First-principles data

La4CuAl3O12 [P-1] was studied in harmonic phonons (r2SCAN, with PBEsol+U's Born charges), where its lowest optical phonon at Γ (negative if imaginary) by r2SCAN equals 39 cm⁻¹, its highest phonon at Γ without the LO shift by r2SCAN equals 740 cm⁻¹, its lowest phonon among the waves that double the cell (negative if imaginary) by r2SCAN equals 68 cm⁻¹, its most imaginary phonon (negative, or 0 if there is none) by r2SCAN equals 0 cm⁻¹, its top of the phonon spectrum by r2SCAN equals 740 cm⁻¹ and its mean phonon frequency by r2SCAN equals 352 cm⁻¹.

Ni5Zr [No. 191] was studied in r2SCAN, harmonic, where its lowest optical phonon at Γ (negative if imaginary) by r2SCAN equals 55 cm⁻¹, its highest phonon at Γ without the LO shift by r2SCAN equals 379 cm⁻¹, its lowest phonon among the waves that double the cell (negative if imaginary) by r2SCAN equals 56 cm⁻¹, its most imaginary phonon (negative, or 0 if there is none) by r2SCAN equals 0 cm⁻¹, its top of the phonon spectrum by r2SCAN equals 400 cm⁻¹ and its mean phonon frequency by r2SCAN equals 197 cm⁻¹.

BaIn2O4 [No. 227] was studied in r2SCAN, harmonic, where its lowest optical phonon at Γ (negative if imaginary) by r2SCAN equals 100 cm⁻¹, its highest phonon at Γ without the LO shift by r2SCAN equals 598 cm⁻¹, its lowest phonon among the waves that double the cell (negative if imaginary) by r2SCAN equals 41 cm⁻¹, its most imaginary phonon (negative, or 0 if there is none) by r2SCAN equals 0 cm⁻¹, its top of the phonon spectrum by r2SCAN equals 598 cm⁻¹ and its mean phonon frequency by r2SCAN equals 278 cm⁻¹.

Al2LaN3 [No. 36] was studied in r2SCAN, harmonic, where its lowest optical phonon at Γ (negative if imaginary) by r2SCAN equals 102 cm⁻¹, its highest phonon at Γ without the LO shift by r2SCAN equals 761 cm⁻¹, its lowest phonon among the waves that double the cell (negative if imaginary) by r2SCAN equals 2 cm⁻¹, its most imaginary phonon (negative, or 0 if there is none) by r2SCAN equals 0 cm⁻¹, its top of the phonon spectrum by r2SCAN equals 821 cm⁻¹ and its mean phonon frequency by r2SCAN equals 425 cm⁻¹.

Within r2SCAN, harmonic, N9Ra2Zr6 [No. 162] is found to have a lowest optical phonon at Γ (negative if imaginary) by r2SCAN of 63 cm⁻¹, a highest phonon at Γ without the LO shift by r2SCAN of 586 cm⁻¹, a lowest phonon among the waves that double the cell (negative if imaginary) by r2SCAN of 33 cm⁻¹, a most imaginary phonon (negative, or 0 if there is none) by r2SCAN of 0 cm⁻¹, a top of the phonon spectrum by r2SCAN of 627 cm⁻¹ and a mean phonon frequency by r2SCAN of 321 cm⁻¹.

Ba3O4Zn [No. 25] was studied in r2SCAN, harmonic, where its lowest optical phonon at Γ (negative if imaginary) by r2SCAN equals 63 cm⁻¹, its highest phonon at Γ without the LO shift by r2SCAN equals 450 cm⁻¹, its lowest phonon among the waves that double the cell (negative if imaginary) by r2SCAN equals -77 cm⁻¹, its most imaginary phonon (negative, or 0 if there is none) by r2SCAN equals -77 cm⁻¹ and its top of the phonon spectrum by r2SCAN equals 511 cm⁻¹.

AgBaLaTe3 [No. 63] was studied in r2SCAN+rVV10, harmonic, where its lowest optical phonon at Γ (negative if imaginary) by r2SCAN equals 30 cm⁻¹, its highest phonon at Γ without the LO shift by r2SCAN equals 144 cm⁻¹, its lowest phonon among the waves that double the cell (negative if imaginary) by r2SCAN equals -4 cm⁻¹ and its top of the phonon spectrum by r2SCAN equals 163 cm⁻¹.

Within r2SCAN+rVV10, harmonic, Co3Ga13Rb2 [No. 51] is found to have a lowest optical phonon at Γ (negative if imaginary) by r2SCAN of 8 cm⁻¹, a highest phonon at Γ without the LO shift by r2SCAN of 356 cm⁻¹, a lowest phonon among the waves that double the cell (negative if imaginary) by r2SCAN of 7 cm⁻¹, a most imaginary phonon (negative, or 0 if there is none) by r2SCAN of 0 cm⁻¹, a top of the phonon spectrum by r2SCAN of 358 cm⁻¹ and a mean phonon frequency by r2SCAN of 149 cm⁻¹.

Within r2SCAN+rVV10, harmonic, B5Ba10CuN12 [No. 121] is found to have a lowest optical phonon at Γ (negative if imaginary) by r2SCAN of -7 cm⁻¹, a highest phonon at Γ without the LO shift by r2SCAN of 1710 cm⁻¹ and a top of the phonon spectrum by r2SCAN of 1715 cm⁻¹.